{"formula": "α-cristobalite SiO2(101) with 4.9 single silanols per nm²", "case": "N atom (in C9H17N2O3Zr; bonded to 2 C and Zr; accepting an H bond from O; one of 2 alike) of the adsorbed product of the step O-Zr(C5H5)(NMe2)2* + O3 → O-Zr(C5H5)(NMe2)(NMeCH2-OOOH)* (earlier: ZrCp(NMe2)3 binds at O-H and loses NMe2 as HNMe2), coverage 0.61 per nm²", "xc": "r2SCAN on r2SCAN+rVV10 geometries", "remark": "the product may have lower forms", "adsorbate's gain of Bader electrons with the core hole (which overstates the charge transfer)": 0.14}